Calculated properties

crystal & case & method & remark & E$_{t}$ − E$_{v}$ (+2/+1), a-InGa$_{3}$Zn$_{2}$O$_{8}$ [eV] & separation between the amorphous InGa$_{3}$Zn$_{2}$O$_{8}$ conduction-band edge and the +2/+1 trap level, E$_{C}$ − E$_{t}$ [eV] & E$_{t}$ − E$_{v}$ (+2/+1), a-HfO$_{2}$ [eV] & separation between the amorphous HfO$_{2}$ conduction-band edge and the +2/+1 trap level, E$_{C}$ − E$_{t}$ [eV] \\
\hline
interstitial O near the a-HfO$_{2}$/a-InGa$_{3}$Zn$_{2}$O$_{8}$ interface & 0.1 Å from interface 2 on the a-HfO$_{2}$ side, q = +2: 1 In + 2 O neighbours, q = -2: 2 Ga + 1 In + 1 Zn neighbours & HSE & one site in one model; the glass itself may hold the carrier; the defect moves or rebonds away from this site; its depth differs with its charge; this method missed its lab check & 0.53 & 2.33 & 0.40 & 5.16 \\